{"compound": "PdSeO3", "system": "neutral Se vacancy in a sheet, 40-atom cell", "method": "r²SCAN", "height between the outermost atoms [Å]": 4.536, "mean outward shift of the defect site's first shell of neighbours [Å]": -0.124, "largest shift of a host atom [Å]": 0.937}
{"compound": "La2NbIr4Ge3", "space_group": "P-4m2", "method": "N12", "density of states within about 0.4 eV of the Fermi level [states/eV per atom]": 0.658}